Fe2Pd8Ag (C2/m), (100) surface plane, 6.6 Å thin film
functional: HSE
remark: doubtful: it includes the strain energy of another functional's geometry
surface energy: 1.7 J/m2

TaW3Mo4 (Immm), (010) surface plane, 8.9 Å thin film
functional: HSE
remark: doubtful: it includes the strain energy of another functional's geometry
surface energy: 3.4 J/m2

W3B (Cmcm), (010) surface plane, 4.6 Å thin film
functional: GGA-PBEsol
surface energy: 3.5 J/m2

Au2Ag8Zn (C2/m), (001) surface plane, 12.3 Å thin film
functional: HSE
remark: doubtful: it includes the strain energy of another functional's geometry
surface energy: 1.0 J/m2

MoNi2Si2 (P4/mbm), (100) surface plane, 6.7 Å thin film
functional: DFT-LDA
remark: doubtful: it includes the strain energy of another functional's geometry
surface energy: 2.6 J/m2

Ti2CoIn (C2/m), (100) surface plane, 6.2 Å thin film
functional: GGA-PBEsol
surface energy: 1.8 J/m2

Mg2NiSi (P6_3/mmc), (10-10) surface plane, 7.1 Å thin film
functional: HSE12s
remark: doubtful: it includes the strain energy of another functional's geometry
surface energy: 1.4 J/m2

K3Cl2I (P-3m1), (11-20) surface plane, 4.6 Å thin film
functional: GGA-PBEsol
surface energy: 0.2 J/m2